Simulation summary

Ge1 I2 La1 Y1 [R3m] by PBE+D3(BJ) → elastic stiffness constant C$_{33}$ 34.05 GPa, elastic stiffness constant C$_{44}$ 11.55 GPa, Poisson's ratio (Hill) 0.248
ordered In$_{0.5}$Ga$_{0.5}$S$_{0.5}$Se$_{0.5}$ [R3m] by PBE+D3 → elastic stiffness constant C$_{33}$ 34.11 GPa, elastic stiffness constant C$_{44}$ 10.59 GPa, Poisson's ratio (Hill) 0.251
Al2 Cu1 Ni1 [P4/mmm] by DFT (PBE) → elastic stiffness constant C$_{33}$ 167.2 GPa, elastic stiffness constant C$_{44}$ 105.7 GPa, Poisson's ratio (Hill) 0.306, v$_L$ (polycrystal) 6.165 km/s, v$_t$ (polycrystal) 3.259 km/s, Debye temperature from elastic constants 464.6 K
Al2 Ca1 O6 Sn1 [R$\bar{3}$] by DFT (PBEsol) → elastic stiffness constant C$_{33}$ 170.5 GPa, elastic stiffness constant C$_{44}$ 37.36 GPa, highest Γ-point phonon frequency of the simulation cell 633.7 1/cm, Poisson's ratio (Hill) 0.263, v$_L$ (polycrystal) 7.154 km/s, v$_t$ (polycrystal) 4.057 km/s
Ge1 Li1 Tl1 [P6$_3$mc] by DFT (PBEsol) → elastic stiffness constant C$_{33}$ 76.29 GPa, elastic stiffness constant C$_{44}$ 18.55 GPa
GaAl3N3P [P3m1] by DFT (PBE) → elastic stiffness constant C$_{33}$ 283.5 GPa, elastic stiffness constant C$_{44}$ 63.95 GPa, Poisson's ratio (Hill) 0.282, calculated Vickers hardness (empirical relation) 10.84 GPa, v$_L$ (polycrystal) 8.154 km/s, v$_t$ (polycrystal) 4.494 km/s
ordered Hf$_{0.25}$Zr$_{0.75}$PI [P3m1] by PBE+D3(BJ) → elastic stiffness constant C$_{33}$ 48.82 GPa, elastic stiffness constant C$_{44}$ 14.42 GPa, highest Γ-point phonon frequency of the simulation cell 326.2 1/cm, formation energy referenced to the P3m1 phases of ZrPI and HfPI 0.196 meV per atom, Poisson's ratio (Hill) 0.204
As3 In6 P1 Sb2 [P3m1] by DFT (PBE) → elastic stiffness constant C$_{33}$ 78.26 GPa, elastic stiffness constant C$_{44}$ 30.33 GPa
ordered AlAs$_{0.5}$Sb$_{0.5}$ [P3m1] by DFT (PBEsol) → elastic stiffness constant C$_{33}$ 126.3 GPa, elastic stiffness constant C$_{44}$ 25.68 GPa
ThCu2 [P6/mmm] by DFT (PBEsol) → elastic stiffness constant C$_{33}$ 121.4 GPa, elastic stiffness constant C$_{44}$ 36.06 GPa, Poisson's ratio (Hill) 0.344
Cd2 Hg1 Se1 Te2 [P3m1] by DFT (PBEsol) → elastic stiffness constant C$_{33}$ 71.77 GPa, elastic stiffness constant C$_{44}$ 12.61 GPa, Poisson's ratio (Hill) 0.356
Zr3CN2 [P-3m1] by DFT (PBEsol) → elastic stiffness constant C$_{33}$ 448.7 GPa, elastic stiffness constant C$_{44}$ 193.6 GPa
ordered Cd$_{0.75}$Hg$_{0.25}$S$_{0.25}$Te$_{0.75}$ [R3m] by DFT (r2SCAN) → elastic stiffness constant C$_{33}$ 59.80 GPa, elastic stiffness constant C$_{44}$ 12.09 GPa, Poisson's ratio (Hill) 0.343, v$_L$ (polycrystal) 3.139 km/s, v$_t$ (polycrystal) 1.536 km/s, Debye temperature from elastic constants 160.7 K
Al1 As2 In2 Sb1 [P3m1] by DFT (LDA) → elastic stiffness constant C$_{33}$ 110.0 GPa, elastic stiffness constant C$_{44}$ 24.22 GPa, Poisson's ratio (Hill) 0.296, calculated Vickers hardness (empirical relation) 4.070 GPa
Co3 Ir1 Si4 [R3] by r2SCAN+rVV10 → elastic stiffness constant C$_{33}$ 439.5 GPa, elastic stiffness constant C$_{44}$ 110.0 GPa, Poisson's ratio (Hill) 0.308
P1 Pb1 S1 Y1 [P4/mmm] by DFT (PBEsol) → elastic stiffness constant C$_{33}$ 171.6 GPa, elastic stiffness constant C$_{44}$ 24.45 GPa